Simulation summary

formula, space group, case, theory, result
Al2NiCo, "P4/mmm, No. 123", +1.2% biaxial strain in the (100) plane, PET-OMAD-S (machine-learned potential), lowest zone-center optical phonon frequency (negative if imaginary) 173.7 1/cm
CaC2, "I4/mmm, No. 139", -, PET-OMAD-S (machine-learned potential), lowest zone-center optical phonon frequency (negative if imaginary) 222.9 1/cm
GaInSe2, "P-3m1, No. 164", -, r2SCAN+rVV10, lowest zone-center optical phonon frequency (negative if imaginary) 14.68 1/cm
gamma-GaSe, "R3m, No. 160", "+1.5% biaxial strain in the (0001) plane, other dimensions held", rVV10, lowest zone-center optical phonon frequency (negative if imaginary) 54.38 1/cm
W2S3Se, "P3m1, No. 156", "+1% biaxial strain in the (0001) plane, other dimensions held", PBE+D3(BJ), lowest zone-center optical phonon frequency (negative if imaginary) 27.18 1/cm
ScH2F, "P4/mmm, No. 123", -, GGA-PBE, lowest zone-center optical phonon frequency (negative if imaginary) -252.7 1/cm
NiRu2VSi2, "Pmc21, No. 26", -, SevenNet-0 (machine-learned potential), lowest zone-center optical phonon frequency (negative if imaginary) 42.74 1/cm
spinel Al2CdO4, -, -1.6% uniaxial strain along [001], GGA-PBEsol, lowest zone-center optical phonon frequency (negative if imaginary) 133.7 1/cm; one-third of the trace of the high-frequency dielectric tensor 3.745; isotropically averaged refractive index n(λ → ∞) 1.935; refractive index difference ne − no -0.009